Calculated properties

Calculations on Pt3Pd5Si8 (Cm) with GGA-PBE yield an enthalpy of formation of -0.60 eV atom⁻¹.
Calculations on LaGaO3 (I4/mcm) with vdW-DF yield an enthalpy of formation of -2.82 eV atom⁻¹.
Calculations on MnS2 (Pa-3) with rev-vdW-DF2 yield an enthalpy of formation of -0.67 eV atom⁻¹. In the lab, MnS2 (hauserite, Pa-3) shows a formation enthalpy of -223.8 kJ/mol (298.15 K).
Calculations on Mg2NdNi9 (R-3m) with GGA-PBE yield an enthalpy of formation of -0.25 eV atom⁻¹.
Calculations on Ba3Cr2Si4O14 (C2) with PBE+U yield an enthalpy of formation of -3.13 eV atom⁻¹.
With PW91, we obtain for Si3CGe2 (P3m1) an enthalpy of formation of 0.34 eV atom⁻¹.
With PBE+D3(BJ), we obtain for ordered W0.75Mo0.25Se0.5Te1.5 (Pm) an enthalpy of formation of -0.21 eV atom⁻¹.
Calculations on FeCr3C4 (Pmmm) with PET-OMat-S (machine-learned potential) yield an enthalpy of formation of 0.22 eV atom⁻¹.
With AM05, we obtain for high quartz (SiO2) an enthalpy of formation of -2.72 eV atom⁻¹. In experiments on SiO2 (phase not stated), the formation enthalpy is -910.9 kJ/mol (298 K).
With GGA-PBE, we obtain for CdGeBi2 (P-4m2) an enthalpy of formation of 0.15 eV atom⁻¹.
Calculations on TeMoN3F3 (Cm) with GGA-PBEsol yield an enthalpy of formation of -0.80 eV atom⁻¹.
Calculations on IrCuAl4 (I422) with DFT-LDA (remark: doubtful: it includes the strain energy of another functional's geometry) yield an enthalpy of formation of -0.45 eV atom⁻¹.
With GGA-PBEsol, we obtain for VW (I4_1/amd) an enthalpy of formation of -0.06 eV atom⁻¹.
With MACE-MPA-0 (machine-learned potential), we obtain for Ta3TiC4 (Cmmm) an enthalpy of formation of -0.75 eV atom⁻¹.
Calculations on LaLuO3 (P3m1) with DFT-LDA (remark: doubtful: it includes the strain energy of another functional's geometry) yield an enthalpy of formation of -3.72 eV atom⁻¹.
With r²SCAN+rVV10, we obtain for CaSrSn2O6 (I-42m) an enthalpy of formation of -2.54 eV atom⁻¹.